DFT results

1. β-Si<sub>3</sub>N<sub>4</sub>, Si<sub>i</sub>, charge -1, spin 1/2, about Cs symmetry, nucleus: N with 3 Si at 1.74 to 1.76 Å, 2.89 Å from the atom with the most spin: r2SCAN on HSE06 geometries (remark: in a test radical the isotropic part was over 25% off the all-electron value) a<sub>iso</sub>(¹⁴N) -1.50 MHz, nitrogen-14 anisotropic hyperfine parameter (A∥ − a)/2 -0.25 MHz